Crystal & Symmetry & Case & Method & Remark & Result \\
\hline
amorphous Al2O3 with 7.2 OH per 100 Å² of surface & - & reaction O-H* + Ru(EtCp)2 → O-Ru(EtCp)* + EtCpH (Ru(EtCp)2 = bis(ethylcyclopentadienyl)ruthenium) at a full inhibitor layer of acetic acid (bound by AcOH + OH* → C2H3O2* + H2O; 5.4 per nm²), less one molecule per cell,, 1.11 nm² surface unit cell, gas-phase pressure of 10 Pa & transition-state theory on rev-vdW-DF2//r2SCAN+rVV10 & not checked against measurements; from a constrained structure, not a true saddle; one patch of a glass that a learned potential made; the reference layer relaxed to a lower form; the slab has a lower form; with estimated vibrations & Arrhenius activation energy of the reaction from the adsorbed state (250 °C) 2.65 eV; log10 of the rate constant of the reaction from the adsorbed state in s⁻¹ (250 °C) -13.7; log10 of the reverse rate constant in s⁻¹ (250 °C) 7.9; log10 of the reaction probability per collision (250 °C) -25.3 \\
gas-phase dissociative ionization e⁻ + Ag(PMe3) → Ag⁺ + PMe3 + 2 e⁻ & - & - & CCSD(T)//ωB97X-D3(BJ) & not checked against measurements & thermochemical threshold energy at 0 K 8.08 eV \\
hydroxylated monoclinic ZrO2(-111), with 4.5 bridging OH per nm² & - & band of the antisymmetric Si-C stretch of CH3 bonded to Si (mixed with the rock of CH3 bonded to Si; one mode per cell) at the reacting site after the step O-H* + SiMe3(NMe2) → O-SiMe3* + HNMe2, 1.3 nm² cell & PBEsol & the product may have lower forms & mean length of the stretching bonds 1.874 Å \\
the gas-phase dissociation PH2(SiH3) → PH2 + SiH3 & - & - & PBE0-D3(BJ)//ωB97X-D3(BJ) & not checked against measurements & bond dissociation energy at 0 K 2.95 eV \\
α-quartz SiO2 & - & pair made of substitutional Mg on the Si site and a vacant O site, charge +1, spin 1/2, about C1 symmetry, nucleus: O with 2 Si at 1.60 to 1.63 Å, 2.51 Å from the atom with the most spin & HSE06 & HSE06, which gave the structure, may spread the hole too far & principal ¹⁷O hyperfine value (smallest in size) 7.77 MHz; principal ¹⁷O hyperfine value (middle in size) 7.92 MHz; principal ¹⁷O hyperfine value (largest in size) -25.2 MHz; core-polarization part of the isotropic ¹⁷O hyperfine coupling 8.98 MHz \\
C14 SrMg2 & P63/mmc & r2SCAN structure & HSE06 & - & mean Fermi velocity 6.06 ×10⁵ m/s \\
AlN & - & V_Al, direction-averaged, defect charge -3, carrier-phonon scattering not included & PBEsol (partly with r2SCAN force constants) + T-matrix and Boltzmann transport & the same calculation in r2SCAN missed its lab check on dopants that give free carriers; the defect's scattering is probably a little low; a lower structure may have been missed; this charge state may not be the stable one; rough, as a distortion around the defect is nearly unstable & lattice thermal conductivity at 300 K (1e17 defects/cm³) 312 W/(m K); lattice thermal conductivity at 300 K (1e18 defects/cm³) 304 W/(m K); lattice thermal conductivity at 300 K (1e19 defects/cm³) 251 W/(m K); lattice thermal conductivity at 300 K (1e20 defects/cm³) 121 W/(m K); lattice thermal conductivity at 300 K (1e21 defects/cm³) 36.3 W/(m K) \\
chlorine atom adsorbed on the clean (110) facet of InAs & - & θ = 0.64 nm⁻² & RPBE-D3//r2SCAN+rVV10 & the same calculation in r2SCAN+rVV10 missed its lab check; a self-trapped state could be lower; the gap nearly closes, so it's sensitive to the cell and method & adsorption energy (negative if bound) -2.42 eV; adsorption energy (against half a free Cl2 molecule) -1.12 eV \\
amorphous InGaZnO4 of low density (5.53 g/cm³) & - & O atom (bonded to 1 Ga and 2 Zn; 2.87 Å from the defect) at an O vacancy holding one H (charge -1; as H on metal; the missing O was bonded to 2 In and 1 Ga; nearest metals Ga at 2.0 Å, In at 2.6 Å, In at 2.9 Å, Ga at 2.9 Å and Zn at 3.3 Å) & r2SCAN & not checked against measurements; a learned potential made the glass; metals trap two of the electrons, and in HSE06 such forms are almost never as stable as charge +1; without the cell's charged background, about 0.2 eV higher per unit of positive charge; with the core hole its sign may differ & initial-state O 1s binding-energy shift (relative to its element's mean in the defect-free film) -0.12 eV; initial-state O 1s binding-energy shift (relative to the same atom without the defect) 0.00 eV \\
thermal ALD growth of Ir on Ir(111) with the (η⁵-C5H5)Ir(CO)2 half-cycle followed by the O2 half-cycle & - & doses: 10 Pa for 2 s then 100 Pa for 10 s, with 5 s purges & a mean-field microkinetic model on optB88-vdW//rev-vdW-DF2 (worse than guessing on published processes) & this model missed its lab check; the precursor already loosens a ligand as it lands; the model has no sink for the precursor's carbon, so any that stays limits growth & lowest temperature of the ALD window (scanned from 50 to 400 °C) 275 °C \\
an S vacancy near the interface of amorphous SiO2 on monolayer MoS2 & - & 1.5 Å into the monolayer MoS2 from interface 1, total charge +1, reaction: H in the S vacancy → the vacancy + H on a nearby anion & r2SCAN+rVV10 & one path at one site in one model; may include a change elsewhere in the stack; not checked against measurements & forward barrier 1.66 eV; reverse barrier 1.20 eV; reaction energy (final less initial state) 0.46 eV \\
indium gallium oxide (amorphous, 3 In per 1 Ga) & - & O atom (neighbours Ga at 1.83 Å (which has 4 O), In at 2.11 Å (5 O), In at 2.19 Å (6 O)), quenched structure 1, no defects, broadening of 1 eV, energy axis shifted so the ZnO peak matches experiment & LAK with a full core hole on r2SCAN geometries & not checked against measurements; a learned potential made the glass & peak cross-section of the O K-edge absorption (1st of 2 peaks) 1.17 Mb; peak cross-section of the O K-edge absorption (2nd of 2 peaks) 0.69 Mb \\
V_O defect in the vicinity of the interface between HfO2/SiO2 and Si0.5Ge0.5(001) coherently strained to Si & - & 0.1 Å into the amorphous SiO2 from interface 1, the upper (001) face of Si0.5Ge0.5 against SiO2, at a site bonded to 2 Si & HSE06 & one site in one model & net spin moment (charge state 0) 0.00 μB; shortest distance across the vacancy, Si-Si (charge state 0) 2.48 Å \\
Al3V & I4/mmm, no. 139 & vacant vanadium site, D0_22 structure & r2SCAN + dilute-defect thermodynamics & this method missed its lab check on diffusion in compounds; uses lower magnetic states in which it wasn't relaxed & effective (Arrhenius) formation energy at 300 °C (stoichiometric crystal) 1.36 eV; effective (Arrhenius) formation energy at 300 °C (0.2 at.% excess Al) 0.00 eV; effective (Arrhenius) formation energy at 300 °C (0.2 at.% excess V) 2.39 eV \\
amorphous oxide with a metal composition of In:Ga:Zn = 1:3:2 & - & O atom (bonded to 1 In and 2 Ga; 2.96 Å from the defect) at an O vacancy holding two H (charge +2; as one H on metal and a hydroxyl; the missing O was bonded to 1 In, 1 Ga and 2 Zn; nearest metals Ga at 1.7 Å, Zn at 2.1 Å, Zn at 2.3 Å, In at 2.8 Å and Ga at 3.5 Å) & HSE06 on r2SCAN geometries & such values missed their lab check; a learned potential made the glass & quadrupole coupling C_Q of ¹⁷O 5.53 MHz \\
amorphous In-Ga-Zn oxide (In:Ga:Zn = 10:1:1) & - & In atom (bonded to 4 O; to 5 O without the defect; 2.31 Å from the defect) at an O vacancy holding one H (charge +1; as H on metal; the missing O was bonded to 3 In; nearest metals In at 1.8 Å, In at 2.2 Å, In at 2.3 Å, In at 3.2 Å and In at 3.6 Å) & HSE06 on r2SCAN geometries & such values missed their lab check, which had only other elements; a learned potential made the glass & quadrupole coupling C_Q of ¹¹⁵In -310 MHz \\
GaN & P63mc & ordered alloy with In on 1 of 2 Ga sites, wurtzite structure, neutral GaInN2 cell of symmetry P3m1, In fills whole (0001) planes, in tension along [0001], other stresses relaxed & r2SCAN & - & volume change (at 15% tensile strain) 10.5 %; volume change (at 16.2% tensile strain) 11.8 %; volume change (at 17.5% tensile strain) 13.2 % \\
MoO2Cl2 adsorbed on hydroxylated wurtzite ZnO(10-10), with 3.0 terminal OH, 3.0 bridging OH and 3.0 H2O per nm² & - & molecular adsorption, coverage 0.75 nm⁻² & ωB97M-V//r2SCAN+rVV10 & not checked against measurements; at best metastable, as a reacted form is lower in r2SCAN+rVV10; a bond of the surface opens & adsorption energy (negative if bound) -1.31 eV \\
otherwise hydrogen-covered silicon (110) face & - & band of the symmetric As-H stretch of AsH2 bonded to Si (mixed with the Si-H stretch of SiH bonded to three Si; one mode per cell) at the reacting site after the step AsH3(g) → AsH2* + H* (at two bonded surface atoms (bare Si and bare Si)), slab model with a cell area of 1.3 nm² & PBEsol & not checked against measurements; the product may have lower forms & infrared intensity (per cell, field normal to the surface) 3.9 km/mol \\
an isolated pair of neutral Rb and Sb atoms & - & lowest electronic state found, head-on collision, by centre-of-mass energy & scalar-relativistic Hartree-Fock & not checked against measurements & distance of closest approach (at 1000 eV) 0.693 Å; distance of closest approach (at 3000 eV) 0.4856 Å \\
adsorbate-free Rh(111) & - & surface Rh atom (bonded to 9 Rh, and to Si of the adsorbate; 0.1 Å above the adsorbate-free surface's top heavy atom; one of 2 alike) beside intact adsorbed SiCl2, θ = 1.01 nm⁻² & PBEsol ΔSCF on r2SCAN+rVV10 geometries & its lab check passed, but had no case like this; at best metastable, as a reacted form is lower & core-level Rh 3d5/2 binding energy (from the Fermi level, calibrated to one measured line) 306.95 eV; core-level Rh 3d5/2 binding-energy shift (relative to the substrate's own line) -0.27 eV \\
Pca2_1 HfO2 (011) slab in vacuum (8 cation layers) & - & polar axis [001], (1×2) surface cell of 74 Å² with 3 × (F⁻ adsorbed on the P+ surface, F substituted for O on the P− surface) & r2SCAN+rVV10 & not checked against measurements; it may have no barrier to the lower form; only metastable & mean bond length of O bound to 3 cations (at the polarization's positive face) 2.10 Å; mean Bader charge of O bound to 3 cations (at the polarization's positive face) -1.28 e \\
HfSiO4 & I4_1/amd, no. 141 & substitutional Cl on the O site & r2SCAN with HSE06 band edges & this method missed its lab check & highest stable charge 1 e; lowest stable charge -1 e \\
clean molybdenum (110) surface & - & reaction Ru(EtCp)2 → Ru(EtCp)* + EtCp* (Ru(EtCp)2 = bis(ethylcyclopentadienyl)ruthenium) at a full inhibitor layer of pyridine (bound by pyridine → C5H4N* + ½ H2; 4.6 per nm²), 1.54 nm² periodic slab model & r2SCAN+rVV10 & not checked against measurements; from a constrained structure, not a true saddle & transition-state energy (relative to the separated reactants) 6.37 eV; activation barrier (from the adsorbed state) 7.14 eV; shift of the transition-state energy by the inhibitor (inhibited less uninhibited surface, each at its best site) 8.85 eV \\